Calculated properties

- Cu3BiSe4 [P-43m]: DFT (PBEsol) Hill-averaged Poisson ratio 0.398, polycrystalline P-wave velocity 3.649 km/s, transverse wave speed cT in a polycrystalline solid 1.500 km/s, Debye temperature from elastic wave velocities 178.1 K
- monoclinic Na2LiAgBe4Sb4 [C2/m]: r2SCAN meta-GGA Hill-averaged Poisson ratio 0.255, polycrystalline P-wave velocity 4.003 km/s, transverse wave speed cT in a polycrystalline solid 2.297 km/s, Debye temperature from elastic wave velocities 274.4 K
- BaSrPdAg [Amm2]: DFT (PBEsol) Hill-averaged Poisson ratio 0.293, polycrystalline P-wave velocity 2.988 km/s, transverse wave speed cT in a polycrystalline solid 1.618 km/s, Debye temperature from elastic wave velocities 173.5 K
- cubic Mg2FeH6 [Fm-3m], at a pressure of 5 GPa: DFT (PBEsol) Hill-averaged Poisson ratio 0.214, polycrystalline P-wave velocity 8.141 km/s, transverse wave speed cT in a polycrystalline solid 4.912 km/s, Debye temperature from elastic wave velocities 857.8 K
- orthorhombic La2AuGe [Amm2]: DFT (PBEsol) Hill-averaged Poisson ratio 0.331, polycrystalline P-wave velocity 3.456 km/s, transverse wave speed cT in a polycrystalline solid 1.736 km/s, Debye temperature from elastic wave velocities 194.3 K
- cubic KSrP [F-43m]: DFT (PBEsol) Hill-averaged Poisson ratio 0.288, polycrystalline P-wave velocity 4.292 km/s, transverse wave speed cT in a polycrystalline solid 2.341 km/s, Debye temperature from elastic wave velocities 243.2 K
- cubic Zr6PtPd [Pm-3]: DFT (PBEsol) Hill-averaged Poisson ratio 0.397, polycrystalline P-wave velocity 4.410 km/s, transverse wave speed cT in a polycrystalline solid 1.827 km/s, Debye temperature from elastic wave velocities 228.0 K
- cubic Mg3AsCl3 [Pm-3m]: DFT (PBEsol) Hill-averaged Poisson ratio 0.231, polycrystalline P-wave velocity 5.858 km/s, transverse wave speed cT in a polycrystalline solid 3.465 km/s, Debye temperature from elastic wave velocities 415.5 K
- cubic Ag3PSe4 [P-43m]: DFT (PBEsol) Hill-averaged Poisson ratio 0.409, polycrystalline P-wave velocity 3.555 km/s, transverse wave speed cT in a polycrystalline solid 1.394 km/s, Debye temperature from elastic wave velocities 162.4 K
- LaPdBi [F-43m]: r2SCAN meta-GGA Hill-averaged Poisson ratio 0.302, polycrystalline P-wave velocity 3.681 km/s, transverse wave speed cT in a polycrystalline solid 1.960 km/s, Debye temperature from elastic wave velocities 215.5 K
- cubic HfV3C4 [Pm-3m]: DFT (PBEsol) Hill-averaged Poisson ratio 0.217, polycrystalline P-wave velocity 8.313 km/s, transverse wave speed cT in a polycrystalline solid 4.997 km/s, Debye temperature from elastic wave velocities 772.7 K
- orthorhombic AgNiCu2 [Pmm2]: DFT (PBEsol) Hill-averaged Poisson ratio 0.371, polycrystalline P-wave velocity 4.776 km/s, transverse wave speed cT in a polycrystalline solid 2.160 km/s, Debye temperature from elastic wave velocities 313.1 K
- cubic Sc6Al2BO [Fm-3m]: DFT (PBEsol) Hill-averaged Poisson ratio 0.190, polycrystalline P-wave velocity 7.817 km/s, transverse wave speed cT in a polycrystalline solid 4.838 km/s, Debye temperature from elastic wave velocities 608.4 K
- cubic HfZr3CN3 [Pm-3m]: DFT (PBEsol) Hill-averaged Poisson ratio 0.234, polycrystalline P-wave velocity 7.507 km/s, transverse wave speed cT in a polycrystalline solid 4.423 km/s, Debye temperature from elastic wave velocities 639.1 K
- cubic V3Zn [Pm-3n]: r2SCAN meta-GGA Hill-averaged Poisson ratio 0.405, polycrystalline P-wave velocity 5.745 km/s, transverse wave speed cT in a polycrystalline solid 2.292 km/s, Debye temperature from elastic wave velocities 326.6 K
- orthorhombic ordered W0.5Mo0.5Ru [Pmmm]: DFT (PBEsol) Hill-averaged Poisson ratio 0.312, polycrystalline P-wave velocity 5.992 km/s, transverse wave speed cT in a polycrystalline solid 3.130 km/s, Debye temperature from elastic wave velocities 428.0 K
- cubic Ta3Ni [Pm-3n]: BEEF-vdW Hill-averaged Poisson ratio 0.294, polycrystalline P-wave velocity 4.679 km/s, transverse wave speed cT in a polycrystalline solid 2.527 km/s, Debye temperature from elastic wave velocities 329.0 K
- monoclinic NiC2N2SeS [Cm]: rVV10 Hill-averaged Poisson ratio 0.303
- AuCu4Pd [F-43m]: DFT (PBEsol) Hill-averaged Poisson ratio 0.354, polycrystalline P-wave velocity 4.528 km/s, transverse wave speed cT in a polycrystalline solid 2.153 km/s, Debye temperature from elastic wave velocities 308.2 K
- cubic Ti6PdCu [Pm-3]: r2SCAN meta-GGA Hill-averaged Poisson ratio 0.360, polycrystalline P-wave velocity 5.676 km/s, transverse wave speed cT in a polycrystalline solid 2.656 km/s, Debye temperature from elastic wave velocities 355.0 K
- CaIn3 [Pm-3m]: HSE06 hybrid DFT Hill-averaged Poisson ratio 0.265, polycrystalline P-wave velocity 3.334 km/s, transverse wave speed cT in a polycrystalline solid 1.885 km/s, Debye temperature from elastic wave velocities 210.2 K
- Sc2HfO [Cmmm]: DFT (PBEsol) Hill-averaged Poisson ratio 0.259, polycrystalline P-wave velocity 5.158 km/s, transverse wave speed cT in a polycrystalline solid 2.941 km/s, Debye temperature from elastic wave velocities 380.3 K
- cubic ScMoV4 [F-43m]: DFT (PBEsol) Hill-averaged Poisson ratio 0.468, polycrystalline P-wave velocity 5.332 km/s, transverse wave speed cT in a polycrystalline solid 1.302 km/s, Debye temperature from elastic wave velocities 180.7 K
- Y3InN [Pm-3m]: AM05 Hill-averaged Poisson ratio 0.199, polycrystalline P-wave velocity 5.505 km/s, transverse wave speed cT in a polycrystalline solid 3.376 km/s, Debye temperature from elastic wave velocities 397.3 K